Calculated properties

HSE06@PBE run on BaSrSn2S6 (space group Imm2) finished: calculated minimum direct band gap = 0.606 eV
DFT (LDA) run on GaAlAsSb (space group P3m1), -1.6% biaxial strain in the (0001) plane finished: lowest optical-branch frequency at the BZ center (negative for an imaginary mode) = 50.12 cm⁻¹
MACE-MPA-0 (machine-learned potential) run on SnCo2Li (space group Fm-3m) finished: lowest optical-branch frequency at the BZ center (negative for an imaginary mode) = 168.1 cm⁻¹
DFT-PBE run on Si5GeP8 (space group Pm), -1.5% (010) biaxial strain finished: lattice parameter along the a axis = 9.463 angstrom, lattice parameter b = 3.623 angstrom, cell length c = 9.486 angstrom, theoretical density = 2.710 g/cc, average nearest-neighbor distance = 2.238 angstrom, shortest center-to-vertex distance in the Ge coordination polyhedron = 2.323 angstrom
DFT-PBEsol run on ZrTaW4N6 (space group P3m1), +1% biaxial strain in the (0001) plane finished: relative change in the (0001) interplanar spacing = -0.874 %
DFT-PBEsol run on TiCs2BrI5 (space group I4mm) finished: ΔHf = -1.41 eV per atom
DFT-PBE run on Al4P2AsSb (space group Cm) finished: hole effective mass (harmonic mean over directions) = 0.256 m₀
GW (G0W0 from PBE) run on Al2SeS (space group P3m1), +1.6% biaxial (0001) strain at constant perpendicular cell length finished: calculated minimum direct band gap = 3.304 eV
DFT-PBE run on Hf2SrBaO6 (space group I-42m), +2% (110) biaxial strain finished: strain energy Es = 11.62 meV per atom, average in-plane normal stress (+ tensile, − compressive) = 6.345 GPa
PET-OMat-S (machine-learned potential) run on Ge2SSe (space group R-3m) finished: bulk modulus B0 = 58 GPa
PBE+U run on SrCaTi2O6 (space group P4/mmm) finished: conduction-band effective mass = 0.63 m₀
vdW-DF-C09 run on ScSb3SeTe5 (space group Pm) finished: calculated minimum direct band gap = 0.536 eV
RPBE run on AlGaCO (space group P3m1), pressurized to 5 GPa finished: volume per atom = 12.2 Å³ per atom
DFT-PBEsol run on InGaS2, sheet, -1.5% biaxial strain in its plane (remark: doubtful) finished: valence band maximum below the vacuum level = 6.62 eV
PBE0@PBE run on Al2BiLaO6 (space group P-3m1) finished: calculated minimum direct band gap = 4.466 eV
DFT-PBE run on MoWGeSi3 (space group Amm2) (remark: doubtful) finished: DOS within ~0.2 eV of EF = 0.113 states/eV per atom